Formula & System & Functional & Remark & Result \\
\hline
amorphous InGaZnO_x (In/Ga/Zn molar ratio 1/4/1) & O atom (bonded to 3 Ga and 1 Zn; 2.94 Å from the defect) at an O vacancy holding one H (charge +1; as H on metal; the missing O was bonded to 1 In and 3 Ga; nearest metals Ga at 1.9 Å, Ga at 2.1 Å, Ga at 2.5 Å, In at 2.5 Å and Ga at 3.2 Å) & DFT-r2SCAN & not checked against measurements; a learned potential made the glass; without the cell's charged background, about 0.2 eV higher per unit of positive charge; with the core hole its sign may differ & O 1s BE shift (initial state only) vs. mean O BE of the defect-free film 0.33 eV; initial-state oxygen 1s core-electron binding energy minus that of the same atom without the defect -0.03 eV \\
amorphous GaZnO_x (Ga/Zn = 1/5) & O atom (bonded to 1 Ga and 2 Zn; 2.86 Å from the defect) at an O vacancy holding one H (charge +1; as H on metal; the missing O was bonded to 1 Ga and 3 Zn; nearest metals Zn at 1.7 Å, Zn at 2.1 Å, Zn at 2.2 Å, Ga at 3.0 Å and Zn at 3.4 Å) & DFT-r2SCAN & not checked against measurements; a learned potential made the glass; without the cell's charged background, about 0.2 eV higher per unit of positive charge; with the core hole its sign may differ & O 1s BE shift (initial state only) vs. mean O BE of the defect-free film 0.16 eV; initial-state oxygen 1s core-electron binding energy minus that of the same atom without the defect 0.48 eV \\
amorphous InGaZnO_x (In/Ga/Zn molar ratio 10/1/1) & O atom (bonded to 4 In; 3.95 Å from the defect) at an O vacancy holding one H (charge +1; as H on metal; the missing O was bonded to 1 In, 1 Ga and 1 Zn; nearest metals Ga at 1.8 Å, Zn at 2.0 Å, In at 2.2 Å, In at 3.3 Å and In at 3.7 Å) & DFT-r2SCAN & not checked against measurements; a learned potential made the glass; the structure isn't a minimum in HSE06; without the cell's charged background, about 0.2 eV higher per unit of positive charge; with the core hole its sign may differ & O 1s BE shift (initial state only) vs. mean O BE of the defect-free film -0.22 eV; initial-state oxygen 1s core-electron binding energy minus that of the same atom without the defect 0.05 eV \\
amorphous InGaZnO_x (In/Ga/Zn molar ratio 3/2/1) & O atom (bonded to 2 In, 1 Ga and 1 Zn; 3.97 Å from the defect) at interstitial H (charge -1; as a hydroxyl; nearest metals Ga at 2.4 Å, In at 2.5 Å, In at 2.8 Å, In at 3.0 Å and In at 3.6 Å) & DFT-r2SCAN & not checked against measurements; a learned potential made the glass; it may ionize in a larger cell; metals trap two of the electrons, and in HSE06 such forms are almost never as stable as charge +1; without the cell's charged background, about 0.2 eV higher per unit of positive charge; with the core hole its sign may differ & O 1s BE shift (initial state only) vs. mean O BE of the defect-free film 0.22 eV; initial-state oxygen 1s core-electron binding energy minus that of the same atom without the defect 0.10 eV \\
amorphous In-Ga-Zn oxide (In:Ga:Zn = 1:1:2) & O atom (bonded to 2 In and 1 Ga; 3.34 Å from the defect) at interstitial H (charge -1; as H on metal; nearest metals Zn at 1.7 Å, Ga at 1.7 Å, Zn at 2.6 Å, Ga at 3.2 Å and In at 3.3 Å) & DFT-r2SCAN & not checked against measurements; a learned potential made the glass; usually not the lowest form at this charge; includes a lasting rearrangement of the glass; without the cell's charged background, about 0.2 eV higher per unit of positive charge; with the core hole its sign may differ & O 1s BE shift (initial state only) vs. mean O BE of the defect-free film 0.09 eV; initial-state oxygen 1s core-electron binding energy minus that of the same atom without the defect 0.12 eV \\
amorphous InGaO_x (In/Ga = 1/1) & O atom (bonded to 3 In and 1 Ga; 3.95 Å from the defect) at an O vacancy (charge +2; the missing O was bonded to 3 In; nearest metals In at 2.7 Å, In at 2.7 Å, Ga at 2.8 Å, In at 2.9 Å and In at 3.2 Å) & DFT-r2SCAN & not checked against measurements; a learned potential made the glass; without the cell's charged background, about 0.2 eV higher per unit of positive charge; with the core hole its sign may differ & O 1s BE shift (initial state only) vs. mean O BE of the defect-free film -0.09 eV; initial-state oxygen 1s core-electron binding energy minus that of the same atom without the defect 0.17 eV \\
amorphous InGaZnO_x (In/Ga/Zn molar ratio 3/1/1) & O atom (bonded to 1 In, 1 Ga and 2 Zn; 3.42 Å from the defect) at an O vacancy (charge 0; the missing O was bonded to 2 In and 2 Zn; nearest metals In at 1.6 Å, In at 1.8 Å, Zn at 2.3 Å, Zn at 2.5 Å and Zn at 3.2 Å) & DFT-r2SCAN & not checked against measurements; a learned potential made the glass; includes a lasting rearrangement of the glass; with the core hole its sign may differ & O 1s BE shift (initial state only) vs. mean O BE of the defect-free film 0.00 eV; initial-state oxygen 1s core-electron binding energy minus that of the same atom without the defect 0.16 eV \\
amorphous In-Ga-Zn oxide (In:Ga:Zn = 1:2:1) & O atom (bonded to 1 In, 2 Ga and 1 Zn; 3.22 Å from the defect) at interstitial H (charge -1; as a hydroxyl; nearest metals Ga at 2.4 Å, Ga at 2.4 Å, In at 2.8 Å, Ga at 2.9 Å and Ga at 3.0 Å) & DFT-r2SCAN & not checked against measurements; a learned potential made the glass; it may ionize in a larger cell; metals trap two of the electrons, and in HSE06 such forms are almost never as stable as charge +1; includes a lasting rearrangement of the glass; without the cell's charged background, about 0.2 eV higher per unit of positive charge; with the core hole its sign may differ & O 1s BE shift (initial state only) vs. mean O BE of the defect-free film -0.29 eV; initial-state oxygen 1s core-electron binding energy minus that of the same atom without the defect -0.02 eV \\
amorphous Ga-Zn oxide (Ga:Zn = 2:1) & O atom (bonded to 3 Ga; 3.36 Å from the defect) at an O vacancy (charge +2; the missing O was bonded to 2 Ga and 1 Zn; nearest metals Zn at 1.9 Å, Ga at 1.9 Å, Ga at 3.0 Å, Zn at 3.3 Å and Ga at 3.5 Å) & DFT-r2SCAN & not checked against measurements; a learned potential made the glass; without the cell's charged background, about 0.2 eV higher per unit of positive charge; with the core hole its sign may differ & O 1s BE shift (initial state only) vs. mean O BE of the defect-free film -0.07 eV; initial-state oxygen 1s core-electron binding energy minus that of the same atom without the defect -0.04 eV \\
amorphous InGaO_x (In/Ga = 2/1) & O atom (bonded to 3 In and 1 Ga; 2.79 Å from the defect) at an O vacancy (charge +2; the missing O was bonded to 4 In; nearest metals In at 2.3 Å, In at 2.3 Å, In at 2.5 Å, In at 2.7 Å and Ga at 3.8 Å) & DFT-r2SCAN & not checked against measurements; a learned potential made the glass; without the cell's charged background, about 0.2 eV higher per unit of positive charge; with the core hole its sign may differ & O 1s BE shift (initial state only) vs. mean O BE of the defect-free film 0.38 eV; initial-state oxygen 1s core-electron binding energy minus that of the same atom without the defect 0.47 eV \\
amorphous InGaZnO_x (In/Ga/Zn molar ratio 4/1/1) & O atom (bonded to 4 In; 2.74 Å from the defect) at interstitial H (charge -1; as H on metal; nearest metals Zn at 1.7 Å, In at 1.9 Å, In at 3.1 Å, Zn at 3.2 Å and In at 3.2 Å) & DFT-r2SCAN & not checked against measurements; a learned potential made the glass; usually not the lowest form at this charge; without the cell's charged background, about 0.2 eV higher per unit of positive charge; with the core hole its sign may differ & O 1s BE shift (initial state only) vs. mean O BE of the defect-free film -0.03 eV; initial-state oxygen 1s core-electron binding energy minus that of the same atom without the defect -0.19 eV \\
InGaZnO$_4$ (amorphous, low density, 5.24 g/cm³) & O atom (bonded to 1 In and 2 Ga; 2.74 Å from the defect) at an O vacancy with one H 2.4 Å away (charge -1; as H on metal; the missing O was bonded to 1 Ga and 2 Zn; the metals nearest to the vacant site are Zn at 1.5 Å, Ga at 1.6 Å, Zn at 1.6 Å, Zn at 3.5 Å and Ga at 3.6 Å) & DFT-r2SCAN & not checked against measurements; a learned potential made the glass; metals trap two of the electrons, and in HSE06 such forms are almost never as stable as charge +1; without the cell's charged background, about 0.2 eV higher per unit of positive charge; with the core hole its sign may differ & O 1s BE shift (initial state only) vs. mean O BE of the defect-free film -0.78 eV; initial-state oxygen 1s core-electron binding energy minus that of the same atom without the defect -0.20 eV \\
amorphous InGaO_x (In/Ga = 1/5) & O atom (bonded to 1 In and 3 Ga; to 3 Ga without the defect; 2.76 Å from the defect) at interstitial H (charge -1; as a hydroxyl; nearest metals In at 2.5 Å, Ga at 2.6 Å, Ga at 2.6 Å, In at 3.0 Å and Ga at 3.2 Å) & DFT-r2SCAN & not checked against measurements; a learned potential made the glass; metals trap two of the electrons, and in HSE06 such forms are almost never as stable as charge +1; without the cell's charged background, about 0.2 eV higher per unit of positive charge; with the core hole its sign may differ & O 1s BE shift (initial state only) vs. mean O BE of the defect-free film 0.17 eV; initial-state oxygen 1s core-electron binding energy minus that of the same atom without the defect -0.11 eV \\
amorphous InGaZnO_x (In/Ga/Zn molar ratio 3/1/2) & O atom (bonded to 2 In and 2 Zn; 2.92 Å from the defect) at an O vacancy holding one H (charge -1; as H on metal; the missing O was bonded to 3 In; nearest metals In at 1.9 Å, In at 2.2 Å, In at 2.2 Å, Zn at 3.5 Å and Zn at 3.5 Å) & DFT-r2SCAN & not checked against measurements; a learned potential made the glass; it may ionize in a larger cell; metals trap two of the electrons, and in HSE06 such forms are almost never as stable as charge +1; includes a lasting rearrangement of the glass; without the cell's charged background, about 0.2 eV higher per unit of positive charge; with the core hole its sign may differ & O 1s BE shift (initial state only) vs. mean O BE of the defect-free film -0.08 eV; initial-state oxygen 1s core-electron binding energy minus that of the same atom without the defect 0.00 eV \\
amorphous InGaO_x (In/Ga = 1/2) & O atom (neighbours Ga at 1.87 Å (which has 4 O), Ga at 1.88 Å (4 O), Ga at 1.97 Å (4 O)), defect-free, melt-quenched sample 8 & DFT-r2SCAN & not checked against measurements; a learned potential made the glass & O 1s BE shift (initial state only) vs. mean O BE of the defect-free film 0.97 eV \\
amorphous In-Ga-Zn oxide (In:Ga:Zn = 2:1:1) & O atom (of a hydroxyl; neighbours In at 2.12 Å (which has 6 O), In at 2.12 Å (6 O); H at 0.966 Å; 0.97 Å from the defect) at interstitial H (charge +1; as a hydroxyl; nearest metals In at 2.5 Å, In at 2.5 Å, Ga at 2.5 Å, Ga at 2.5 Å and In at 2.9 Å) & DFT-r2SCAN & not checked against measurements; a learned potential made the glass; without the cell's charged background, about 0.2 eV higher per unit of positive charge; with the core hole its sign may differ & O 1s BE shift (initial state only) vs. mean O BE of the defect-free film 0.91 eV; initial-state oxygen 1s core-electron binding energy minus that of the same atom without the defect 1.37 eV \\
amorphous InGaZnO_x (In/Ga/Zn molar ratio 1/3/2) & O atom (bonded to 2 In, 1 Ga and 1 Zn; 3.53 Å from the defect) at an O vacancy (charge +2; the missing O was bonded to 2 In and 1 Ga; nearest metals In at 2.2 Å, Ga at 2.8 Å, In at 3.0 Å, Zn at 3.2 Å and Ga at 3.3 Å) & DFT-r2SCAN & not checked against measurements; a learned potential made the glass; without the cell's charged background, about 0.2 eV higher per unit of positive charge; with the core hole its sign may differ & O 1s BE shift (initial state only) vs. mean O BE of the defect-free film 0.04 eV; initial-state oxygen 1s core-electron binding energy minus that of the same atom without the defect -0.06 eV \\
amorphous In-Ga oxide (In:Ga = 3:1) & O atom (bonded to 3 In; 2.84 Å from the defect) at interstitial H (charge -1; as H on metal; nearest metals In at 1.8 Å, In at 1.9 Å, In at 2.9 Å, In at 3.2 Å and In at 3.3 Å) & DFT-r2SCAN & not checked against measurements; a learned potential made the glass; usually not the lowest form at this charge; without the cell's charged background, about 0.2 eV higher per unit of positive charge; with the core hole its sign may differ & O 1s BE shift (initial state only) vs. mean O BE of the defect-free film -0.67 eV; initial-state oxygen 1s core-electron binding energy minus that of the same atom without the defect -0.21 eV \\
amorphous InZnO_x (In/Zn = 1/5) & O atom (bonded to 2 In and 3 Zn; 3.89 Å from the defect) at interstitial H (charge +1; as a hydroxyl; nearest metals Zn at 2.3 Å, Zn at 2.4 Å, Zn at 2.5 Å, Zn at 2.6 Å and Zn at 3.1 Å) & DFT-r2SCAN & not checked against measurements; a learned potential made the glass; without the cell's charged background, about 0.2 eV higher per unit of positive charge; with the core hole its sign may differ & O 1s BE shift (initial state only) vs. mean O BE of the defect-free film 0.07 eV; initial-state oxygen 1s core-electron binding energy minus that of the same atom without the defect 0.03 eV \\
amorphous InZnO_x (In/Zn = 5/1) & O atom (of a hydroxyl; neighbours In at 2.09 Å (which has 5 O), In at 2.16 Å (6 O); H at 0.978 Å; 0.98 Å from the defect) at an O vacancy holding two H (charge +2; as one H on metal and a hydroxyl; the missing O was bonded to 2 In and 1 Zn; nearest metals Zn at 1.8 Å, In at 2.2 Å, In at 2.5 Å, In at 3.4 Å and In at 3.4 Å) & DFT-r2SCAN & not checked against measurements; a learned potential made the glass; without the cell's charged background, about 0.2 eV higher per unit of positive charge; with the core hole its sign may differ & O 1s BE shift (initial state only) vs. mean O BE of the defect-free film 0.89 eV; initial-state oxygen 1s core-electron binding energy minus that of the same atom without the defect 1.07 eV \\
amorphous InZnO_x (In/Zn = 2/1) & O atom (bonded to 3 In; 3.95 Å from the defect) at an O vacancy holding one H (charge -1; as H on metal; the missing O was bonded to 4 In; nearest metals In at 2.0 Å, In at 2.2 Å, In at 2.3 Å, In at 2.6 Å and Zn at 3.5 Å) & DFT-r2SCAN & not checked against measurements; a learned potential made the glass; it may ionize in a larger cell; metals trap two of the electrons, and in HSE06 such forms are almost never as stable as charge +1; without the cell's charged background, about 0.2 eV higher per unit of positive charge; with the core hole its sign may differ & O 1s BE shift (initial state only) vs. mean O BE of the defect-free film -0.31 eV; initial-state oxygen 1s core-electron binding energy minus that of the same atom without the defect 0.10 eV \\
amorphous InZnO_x (In/Zn = 1/2) & O atom (bonded to 3 In; 3.25 Å from the defect) at interstitial H (charge -1; as a hydroxyl; nearest metals In at 2.5 Å, In at 2.6 Å, In at 2.8 Å, In at 2.9 Å and In at 3.3 Å) & DFT-r2SCAN & not checked against measurements; a learned potential made the glass; metals trap two of the electrons, and in HSE06 such forms are almost never as stable as charge +1; includes a lasting rearrangement of the glass; without the cell's charged background, about 0.2 eV higher per unit of positive charge; with the core hole its sign may differ & O 1s BE shift (initial state only) vs. mean O BE of the defect-free film -0.37 eV; initial-state oxygen 1s core-electron binding energy minus that of the same atom without the defect 0.10 eV \\
amorphous InZnO_x (In/Zn = 1/3) & O atom (bonded to 1 In and 4 Zn; to 1 In and 3 Zn without the defect; 3.74 Å from the defect) at an O vacancy holding one H (charge -1; as H on metal; the missing O was bonded to 1 In and 3 Zn; nearest metals Zn at 1.9 Å, Zn at 2.1 Å, Zn at 2.1 Å, In at 2.2 Å and Zn at 3.1 Å) & DFT-r2SCAN & not checked against measurements; a learned potential made the glass; it may ionize in a larger cell; metals trap two of the electrons, and in HSE06 such forms are almost never as stable as charge +1; without the cell's charged background, about 0.2 eV higher per unit of positive charge; with the core hole its sign may differ & O 1s BE shift (initial state only) vs. mean O BE of the defect-free film 0.23 eV; initial-state oxygen 1s core-electron binding energy minus that of the same atom without the defect 0.08 eV \\
Ga$_2$O$_3$ in the amorphous state & O atom (bonded to 4 Ga; 3.01 Å from the defect) at interstitial H (charge +1; as a hydroxyl; nearest metals Ga at 2.5 Å, Ga at 2.5 Å, Ga at 2.6 Å, Ga at 2.8 Å and Ga at 2.8 Å) & DFT-r2SCAN & not checked against measurements; a learned potential made the glass; without the cell's charged background, about 0.2 eV higher per unit of positive charge; with the core hole its sign may differ & O 1s BE shift (initial state only) vs. mean O BE of the defect-free film 0.52 eV; initial-state oxygen 1s core-electron binding energy minus that of the same atom without the defect 0.04 eV \\